Simulation summary

## Na2BiAsTe4 (P2/m)
r²SCAN with spin–orbit coupling results
spin-splitting energy ΔE (VB): 0.00 meV
valence-band spin-splitting coefficient α: 0.00 eV Å
SOC-induced conduction-band spin splitting: 0.00 meV
coefficient α of the linear-in-k spin splitting in the conduction band: 0.00 eV Å